We ran LDA on the point defect H(i)^{0} in tetragonal Sr3Fe2O4Cl2 (I4/mmm, tetragonal) (33-site supercell, all Δμ = 0 relative to the elemental phases) (remark: doubtful: it includes the strain energy of another functional's geometry) and found that its defect formation energy is 0.95 eV.

We ran HSE on a neutral In vacancy in Ir7In (Fm-3m) (32-atom cell, In-rich) (remark: doubtful: it includes the strain energy of another functional's geometry) and found that its defect formation energy is 2.06 eV.

We ran optB88-vdW on a neutral C interstitial in Hf3PtCu2Zn3 (P31m) (27-atom cell, from the pure elements) (remark: doubtful: it includes the strain energy of another functional's geometry) and found that its defect formation energy is 0.03 eV.

When a neutral Na vacancy in Na3Ca3AlSb4 (P63mc) (44-atom cell, from the pure elements) is calculated with GGA-PBEsol (remark: doubtful), the defect formation energy is 1.35 eV.

We ran LDA on the point defect V(Pd)^{0} (12-fold site) in tetragonal Pd3Ge (I4/mcm, tetragonal) (Ge-rich case, periodic cell with 32 atoms) (remark: doubtful: it includes the strain energy of another functional's geometry) and found that its defect formation energy is 1.15 eV.

We ran HSE on the point defect V(In)^{0} in orthorhombic LaInAl (Pnma, orthorhombic) (24-site supercell, all Δμ = 0 relative to the elemental phases) (remark: doubtful: it includes the strain energy of another functional's geometry) and found that its defect formation energy is 2.04 eV.

When the point defect Zr(Y)^{0} in monoclinic Y2ScZr3N6 (C2/m, monoclinic) (36-site supercell, all Δμ = 0 relative to the elemental phases) is calculated with HSE (remark: doubtful: it includes the strain energy of another functional's geometry), the defect formation energy is 0.14 eV.

When the point defect V(Se)^{0} in orthorhombic Zn6S3Se2Te (C222, orthorhombic) (24-site supercell, all Δμ = 0 relative to the elemental phases) is calculated with HSE, the defect formation energy is 3.77 eV.

When the point defect O(i)^{0} in triclinic V2OF4 (P-1, triclinic) (28-site supercell, all Δμ = 0 relative to the elemental phases) is calculated with GGA-PBEsol (remark: doubtful: it relaxed to a cell whose proportions differ from the given one's by over 8%), the defect formation energy is -0.98 eV.

When a neutral Rh-on-Ge antisite (site 1 of 3) in MgLa2Rh3Ge4 (P-4m2) (30-atom cell, from the pure elements) is calculated with GGA-PBEsol, the defect formation energy is 1.50 eV.

We ran r²SCAN on a neutral S vacancy (site 2 of 2) in KCrS2 (R3m) (28-atom cell, from the pure elements) and found that its defect formation energy is 3.64 eV.

When the point defect Pd(Si)^{0} in tetragonal Pd2Si (P4/nmm, tetragonal) (Si-rich case, periodic cell with 24 atoms) is calculated with GGA-PBEsol, the defect formation energy is 3.89 eV.

We ran r²SCAN on the point defect V(O)^{0} (2-fold site) in alpha-FeSO4 (36-site supercell, all Δμ = 0 relative to the elemental phases) and found that its defect formation energy is 2.82 eV.

When the point defect V(Se)^{0} in rhombohedral NaLaSe2 (R-3m, rhombohedral) (52-site supercell, all Δμ = 0 relative to the elemental phases) is calculated with r²SCAN+rVV10 (remark: doubtful: the run may have ended in a false, metastable or unconverged electronic or spin state), the defect formation energy is 5.05 eV.

We ran HSE on a neutral F interstitial in LiRuF6 (P312) (24-atom cell, from the pure elements) (remark: doubtful: it includes the strain energy of another functional's geometry) and found that its defect formation energy is 1.82 eV.

We ran MACE-MPA-0+D3(BJ) (machine-learned potential) on the point defect V(S)^{0} (next to 6 Sr) in tetragonal BaSr3S4 (P4/mmm, tetragonal) (32-site supercell, all Δμ = 0 relative to the elemental phases) and found that its defect formation energy is 5.07 eV.

When a neutral In vacancy (site 2 of 8) in In4P2AsSb (Cm) (32-atom cell, from the pure elements) is calculated with r²SCAN (remark: doubtful), the defect formation energy is 3.34 eV.

When a neutral S-on-Te antisite (site 1 of 4) in MgHg4STe4 (Imm2) (50-atom cell, from the pure elements) is calculated with GGA-PBEsol, the defect formation energy is 0.03 eV.

When a neutral Rh interstitial in Mg3Ir2RhSn3 (P-62m) (27-atom cell, from the pure elements) is calculated with r²SCAN, the defect formation energy is 1.76 eV.

When the point defect V(Se)^{0} (next to 3 Cr and 1 Cu) in rhombohedral Cu2Cr3SbSe8 (R-3m, rhombohedral) (28-site supercell, all Δμ = 0 relative to the elemental phases) is calculated with GGA-PBEsol, the defect formation energy is 2.47 eV.

When the point defect Zn(Cd)^{0} in cubic Cd3ZnSe4 (P-43m, cubic) (32-site supercell, all Δμ = 0 relative to the elemental phases) is calculated with PET-OMAD-S (machine-learned potential), the defect formation energy is -0.14 eV.

When a neutral N interstitial in NbCrN (P4/nmm) (24-atom cell, from the pure elements) is calculated with GGA-PBEsol, the defect formation energy is -0.23 eV.

When the point defect Ga(Pd)^{0} (site 2 of 3) in tetragonal Ba2Pd4GaSb3 (P-4m2, tetragonal) (30-site supercell, all Δμ = 0 relative to the elemental phases) is calculated with r²SCAN, the defect formation energy is 0.50 eV.

We ran MACE-MPA-0 (machine-learned potential) on the point defect V(Sn)^{0} in rock salt SnSe (Fm-3m, cubic) (Sn-rich case, periodic cell with 32 atoms) and found that its defect formation energy is 0.70 eV.